Computed values

formula & symmetry & case & functional & remark & result \\
\hline
tetragonal Ta$_4$FeCu & P4/mcc & (100) surface & DFT (r2SCAN) & - & surface energy 2.61 J/m² \\
monoclinic ordered AgGaSe$_{1.5}$S$_{0.5}$ & C2 & - & DFT (r2SCAN) & - & density 5.42 g/cm³; energy above competing phases 2 meV/atom; cohesive energy 3.31 eV/atom \\
triclinic CaBi$_4$O$_8$ & P-1 & (10-1) surface & DFT (r2SCAN) & - & surface energy 0.09 J/m² \\
orthorhombic KCu$_2$S$_3$ & Cmcm & - & HSEsol & - & density 3.56 g/cm³; energy above competing phases 51 meV/atom \\
K2Mn2C12O12·2H2O & P21/c & - & DFT (r2SCAN) & - & formation energy -1.12 eV per atom \\
tetragonal ordered PtSe$_{0.5}$S$_{0.5}$ & P-4m2 & - & r2SCAN+rVV10 & - & density 10.48 g/cm³; energy above competing phases 39 meV/atom; cohesive energy 4.92 eV/atom \\
Sr15Cu8GaIr8O48 & P1 & - & r2SCAN+U & - & density 7.05 g/cm³; energy above competing phases 27 meV/atom \\
DyS2 & P4/nmm & - & DFT (r2SCAN) & - & volume 19.6 Å³ per atom \\
trigonal SrSiTeO$_6$ & P312 & - & r2SCAN+rVV10 & - & volume 12.7 Å³ per atom \\
tetragonal Ni$_{2}$TmP$_{2}$ & I4/mmm & - & DFT (r2SCAN) & 4f moments left out & magnetic moment 0.00 μB per atom \\
cubic MgRh$_2$Ge & Fm-3m & - & r2SCAN+rVV10 & - & magnetic moment 0.00 μB per atom \\
Mg2AuAlS4 & I-42m & - & hybrid DFT (HSE06) & - & magnetic moment 0.00 μB per atom \\
hexagonal Ru$_2$B$_3$ & P6$_3$/mmc & - & DFT (r2SCAN) & - & shear modulus 189 GPa; Young's modulus 474 GPa \\
orthorhombic perovskite SmNiO$_3$ & - & - & DFT (r2SCAN) & - & density 7.88 g/cm³; energy above competing phases -90 meV/atom; states at Fermi level 0.11 per eV per atom \\
tetragonal CaCu$_4$As$_3$ & P4/mmm & - & DFT (r2SCAN) & - & formation energy -0.35 eV per atom \\
monoclinic TlLu$_7$Y$_8$O$_{16}$(O$_2$)$_8$ & Cm & - & hybrid DFT (HSE06) & - & calculated band gap with spin-orbit coupling 4.00 eV \\
tetragonal Ti$_8$CN$_4$ & P-4m2 & (001) surface & DFT (r2SCAN) & - & surface energy 1.94 J/m² \\
tetragonal KNb$_4$O$_6$ & P4/mmm & - & DFT (r2SCAN) & - & density 5.93 g/cm³; energy above competing phases 0 meV/atom; cohesive energy 6.45 eV/atom; states at Fermi level 0.26 per eV per atom \\
Sc4PtGe3 & Pmm2 & - & DFT (r2SCAN) & - & formation energy -0.99 eV per atom \\
B1 CeP & - & - & r2SCAN+rVV10 & the magnetic order is undecided & magnetic moment 0.44 μB per atom \\
monoclinic Y$_3$Te$_2$Se & C2/m & - & r2SCAN+rVV10 & - & elongation of the equilibrium shape 1.03; flatness of the equilibrium shape 1.01; share of the equilibrium shape on its main form of face 58 %; mean surface energy of the equilibrium shape 0.687 J/m²; formation energy of a 5 nm particle -1.539 eV per atom \\
monoclinic Re$_2$RhPt$_8$ & C2/m & phosphorus at an interstitial site & DFT (r2SCAN) & - & binding energy of one added P atom -0.67 eV; volume that one added P atom takes up 19.1 Å³; change of the cell's net moment with one P atom added 0.00 μB \\
hexagonal SrPt$_5$ & P6/mmm & (11-21) surface & DFT (r2SCAN) & - & surface energy 1.61 J/m² \\
La3GaSi3 & Imm2 & - & DFT (r2SCAN) & - & formation energy -0.80 eV per atom \\